Ca2S5Sb2 [P2_1/c], Ca_Sb defect, 4e (0.38, 0.66, 0.95) | HSE06 hybrid DFT | ε(+/−) − E_v 0.51 eV | E_c − ε(+/−) 1.63 eV
cubic Sc2O3 [Ia-3], interstitial Sc | r²SCAN with HSE06 band edges | no. of unpaired electrons for defect charge +3 0.00 | no. of unpaired electrons for defect charge +2 1 | no. of unpaired electrons for defect charge +1 0.00 | no. of unpaired electrons for defect charge 0 1 | no. of unpaired electrons for defect charge -1 0.00
InSeTeY(11-20) slab [R3m], InSeTeY-terminated, with InSeTeY beneath, from the bulk band edges | HSE06 hybrid DFT | E_vac − E_CBM 3.0 eV
α-aluminium oxide [R-3c], Ca_Al–Ca_Al complex | HSE06 hybrid DFT | binding energy of the complex ((Ca_Al-Ca_Al)^0 from Ca_Al^0 + Ca_Al^0, energy cost of separating the pair) 0.94 eV | binding energy of the complex ((Ca_Al-Ca_Al)^- from Ca_Al^- + Ca_Al^0, energy cost of separating the pair) 0.44 eV | binding energy of the complex ((Ca_Al-Ca_Al)^2- from Ca_Al^- + Ca_Al^-, energy cost of separating the pair) -0.41 eV
SiO2 (silicon dioxide) [P3_221], diffusion of interstitial Mg, α-quartz, q = +2 | r2SCAN meta-GGA | migration energy (E_m) parallel to [0 0 1] 0.12 eV | E_m (3D, upper bound) 1.48 eV
orthorhombic PdS2 [Pbca], S vacancy, in the growth that favours it most | r²SCAN+rVV10 with HSE06 band edges (remark: further charges may be stable) | formation energy (E_F = E_g/2) 2.67 eV
Ba4C4F2MgN8(100) slab [P2_1/c], N-terminated, with C beneath, from the bulk band edges | HSE06 hybrid DFT | VBM depth below vacuum 6.4 eV
CTi3Zn(111) slab [Pm-3m], Ti3Zn-terminated, with C beneath | r2SCAN meta-GGA | workfunction 4.3 eV
bixbyite In2O3 [Ia-3], C on O's site next to a vacancy of O | r2SCAN meta-GGA (remark: C_O–v_O(+6) may not be converged; the host may rearrange around C_O–v_O(+4)) | ε(6+/4+) − E_v 0.63 eV
Cr2MnSe4(110) slab [C2/m], Se-terminated, with Cr beneath, from the bulk band edges | r2SCAN meta-GGA | VBM depth below vacuum 5.5 eV
C4H7ClN2Na2O4S [Imma], self-trapped hole (STH) | r²SCAN+rVV10 (remark: no self-trapped carrier was found) | E_trap 0.00 eV
zinc-blende CdSe [F-43m], Ni on Cd's site | r²SCAN+rVV10 with HSE06 band edges | no. of unpaired electrons for defect charge +1 3 | no. of unpaired electrons for defect charge 0 2
As4In2MgSn(101) slab [I-42m], terminated by a half-occupied layer of Mg, with As beneath, from the bulk band edges | r²SCAN+rVV10 | E_vac − E_CBM 4.4 eV
zircon-type hafnium orthosilicate, P_Si–B_Si complex | HSE06 hybrid DFT (remark: some electrons of B_Si–P_Si(-4) may be the host's own; B_Si–P_Si(-4) may not be converged) | ε(2−/4−) − E_v 6.65 eV | E_c − ε(2−/4−) 0.59 eV
AlGaO4Zn [Imma], V_O defect, crystallographic site 8i, (x, y, z) = (0.23, 0.25, 0.02) | DD-RSH-CAM (remark: further charges may be stable) | ε(2+/+) − E_v 4.16 eV | E_c − ε(2+/+) 2.62 eV | ε(+/0) − E_v 4.25 eV | E_c − ε(+/0) 2.53 eV
Ni2In-type AlZr2, dilute solid solution of manganese | r2SCAN meta-GGA (remark: it replaces Al) | ΔH_soln (at solute saturation) 0.53 eV | volume change 0.8 Å³ per solute atom | μ_solute 3.8 Bohr magnetons